sulfur interstitial in the subsurface region of Al3Ta(110) (Al-terminated), 1.4 sulfur atoms per nm², in the most stable of the sites lying 2.15 to 5 Å under the surface by rev-vdW-DF2 (remark: metastable, as a structure with a displaced host atom lies over 1 eV lower) -> frequency ν of the softest of the three localized S modes with the host held fixed 308 cm⁻¹, S local vibrational mode (LVM) frequency, middle of three, host frozen 452 cm⁻¹, S vibrational frequency (highest of three modes, frozen lattice) 485 cm⁻¹